crystal & space group & system & theory & result \\
\hline
Nb$_3$AuZn & P2$_1$3, cubic & - & r2SCAN meta-GGA & volume 16.9 Å³/atom \\
TiRh$_4$ & I4/m, tetragonal & - & r2SCAN meta-GGA & calculated band gap 0.00 eV \\
UFe4Al8 & I4/mmm & (110) surface & r2SCAN meta-GGA & work function 4.58 eV \\
V$_{11}$Cr$_4$ & P4$_2$/mnm, tetragonal & - & r2SCAN meta-GGA & formation energy 0.09 eV/atom \\
Zr$_3$WN$_6$ & Cmc2$_1$, orthorhombic & - & r2SCAN meta-GGA & electronic permittivity 8.71; lowest optical vibration at Γ 88 cm⁻¹; highest vibration at Γ, with the longitudinal shift 946 cm⁻¹ \\
Fe$_2$Al$_{13}$(212) & P$\bar{1}$, triclinic & - & r2SCAN meta-GGA & work function 4.15 eV \\
La$_4$Sn$_5$Si$_2$(112) & Pmm2, orthorhombic & - & r2SCAN meta-GGA & surface energy 0.72 J/m2 \\
ordered Mg$_{0.5}$Cd$_{0.5}$Br$_2$ & C2/m, monoclinic & - & HSE06 hybrid DFT & formation energy -1.33 eV/atom \\